Simulation summary

[r²SCAN] cubic F6KMnRb(110) surface in F-43m, cubic, film thickness 11.8 Å: surface energy = 0.19 J/m^2
[PET-OMAD-S (machine-learned potential)] rhombohedral Al2LaMgPt4(11-20) surface in R-3m, rhombohedral, film thickness 8.6 Å: surface energy = 1.29 J/m^2
[r²SCAN+SOC] orthorhombic GaPd2Y(100) surface in Pnma, orthorhombic, film thickness 10.9 Å (remark: doubtful: it includes the strain energy of another functional's geometry): surface energy = 1.58 J/m^2
[r²SCAN+rVV10] trigonal Pd2Pt7(0001) surface in P-31m, trigonal, film thickness 20.3 Å: surface energy = 1.97 J/m^2
[HSEsol] Pt2AuAg8 in C2/m, (001) surface, 6.1 Å film (remark: doubtful: it includes the strain energy of another functional's geometry): surface energy = 1.53 J/m^2
[PET-OMat-S (machine-learned potential)] tetragonal Ni4Pd4Pt(100) surface in I4/mmm, tetragonal, film thickness 8.0 Å: surface energy = 1.77 J/m^2
[r²SCAN] tetragonal Ge2Nb3(100) surface in P4/mbm, tetragonal, film thickness 13.6 Å: surface energy = 2.21 J/m^2
[HSE06] In6Al7 in R-3m, (10-11) surface, 4.8 Å film (remark: doubtful: it includes the strain energy of another functional's geometry): surface energy = 0.63 J/m^2
[r²SCAN] monoclinic Se2TeZn3(010) surface in Cc, monoclinic, film thickness 6.1 Å: surface energy = 0.38 J/m^2
[HSE12s] Mg2Si in Fm-3m, (311) surface, 5.7 Å film (remark: doubtful: it includes the strain energy of another functional's geometry): surface energy = 1.27 J/m^2
[r²SCAN] rhombohedral AlLuMgO4(11-20) surface in R3m, rhombohedral, film thickness 5.0 Å: surface energy = 1.43 J/m^2
[HSE06] YScAgCu in P4mm, (110) surface, 7.2 Å film (remark: doubtful: it includes the strain energy of another functional's geometry): surface energy = 1.15 J/m^2